Computed values

When reacted SiH3(NiPr2) (split into C6H16NSi (on O) and H (on Si)) on dried a-SiO₂ slab with a free OH coverage of 1.4 nm⁻² and strained Si exposed at the surface (surface coverage 0.69 nm⁻²) is calculated with r2SCAN on r2SCAN+rVV10 geometries (remark: one small patch, and a learned potential made the glass; the surface is metastable, as it has a lower form; other products may be lower), the ΔE_vac (adsorbate-covered minus adsorbate-free surface) is -0.44 eV.